monoclinic Ag₄CdGe₂S₇ (Cc, No. 9), neutral S vacancy (V_S), site 4a at 0.16 0.34 0.54, S-rich by r²SCAN → formation enthalpy 1.27 eV